First-principles data

* monoclinic Mg$_{2}$ZrTiN$_{4}$ (P2/m): SevenNet-0 (machine-learned potential) lowest optical phonon at the zone centre (negative if imaginary) -54.00 cm⁻¹